Simulation summary

Σ65 (11 3 0)[001] symmetric tilt grain boundary in bcc Ta; DFT-PBEsol (remark: not checked against measurements); interfacial work of separation 4.15 J m-2
H2F3⁻ attack on a Si(OH)3-OSi(OH)3 cluster representing SiO2 with Si–O bond rupture in aqueous medium, 3 additional explicit water molecules, 1 M etchant, associative mechanism; ωB97M-V/C-PCM//B3LYP-D4 (remark: this method missed its lab check; the change with temperature is unreliable); log10 k (Eyring, per bond, k in s⁻¹, 80 °C, 1 M etchant) 5.2
polar Pca2₁ ZrO2 containing La on 6.25% of cation sites together with compensating O-site vacancies on 1.56% of O sites, biaxially strained (0%) (111) film, one Zr30La2O63 special quasi-random supercell, monodomain state, direction 1 the long axis and direction 3 the polar axis, with P measured from fluorite; r²SCAN+rVV10 (remark: not checked against measurements); piezoelectric modulus d33,f of a laterally clamped film along the surface normal -3.62 pm/V
monoclinic HfO2 in P21/c, Ta on Hf's site, charge +1, no free-carrier scattering, 1e20 defects/cm³, averaged over directions; r²SCAN + T-matrix and Boltzmann transport (remark: this method missed its lab check on dopants that give free carriers; the defect's scattering is probably a little low; the change in the bonds probably reaches beyond the atoms calculated; the host's anharmonic force constants fit less well than usual); relative decrease in lattice thermal conductivity κL at 300 K 1.9 %; 1/κ_defective − 1/κ_pristine at 300 K 1.5 m K/kW